Simulation summary

| compound | space group | case | functional | result |
|---|---|---|---|---|
| calcite CaCO3 | - | holes in the valence band | r²SCAN+SOC | thermopower S with 1e+18 carriers/cm³ at 900 K 860 μV/K; thermopower S with 1e+19 carriers/cm³ at 900 K 662 μV/K; thermopower S with 1e+20 carriers/cm³ at 900 K 463 μV/K; thermopower S with 1e+21 carriers/cm³ at 900 K 264 μV/K |
| CuAu-ordered GaAlN2 | P-4m2, tetragonal | - | DFT-r2SCAN | Kurtz–Perry effective second-harmonic generation coefficient d_KP 1.85 pm/V; maximum second-order NLO coefficient d for co-polarized fundamental and SH waves 2.53 pm/V; Miller δ 0.034 pm/V |
| orthorhombic K2 O3 Zr1 | Pnma, orthorhombic | - | DFT-r2SCAN | K rms displacement from equilibrium along a, ⟨u_a²⟩^(1/2), at 298 K 0.140 Å; square root of the b-axis mean-square displacement of K at 298 K 0.119 Å; r.m.s. amplitude of thermal vibration of K along the c-axis at T = 298 K 0.132 Å; Zr rms displacement from equilibrium along a, ⟨u_a²⟩^(1/2), at 298 K 0.070 Å; square root of the b-axis mean-square displacement of Zr at 298 K 0.088 Å; r.m.s. amplitude of thermal vibration of Zr along the c-axis at T = 298 K 0.093 Å |
| Ca2Zr3O8 | C2/m | at 300 K | DFT-r2SCAN | phonon thermal conductivity 6.3 W/m-K; κ_L (isotopically pure) 6.3 W/m-K; lattice thermal conductivity at a crystallite size of 100 nm 4.1 W/m-K; phonon thermal diffusivity 2.8 mm²/s; isochoric heat capacity Cv 2.27 MJ/(m³ K); anharmonic phonon linewidth as a percentage of phonon frequency (weighted by heat capacity) 2.1 |